First-principles data

- dried a-SiO2 substrate with strained Si exposed at the surface and free OH at 1.4 groups/nm², SnCl4 adsorbed, supercell area of 1.45 nm²: transition-state theory on optB88-vdW//r2SCAN+rVV10 (remark: not checked against measurements; one patch of a glass that a learned potential made; the slab has a lower form) Arrhenius E_a for molecular desorption at 250 °C 0.83 eV, common logarithm of k_des in s⁻¹ for the molecularly adsorbed species leaving intact at 150 °C 7.0, common logarithm of k_des in s⁻¹ for the molecularly adsorbed species leaving intact at 250 °C 9.0, common logarithm of k_des in s⁻¹ for the molecularly adsorbed species leaving intact at 350 °C 10.2, common logarithm of k_des in s⁻¹ for the molecularly adsorbed species leaving intact at 450 °C 11.1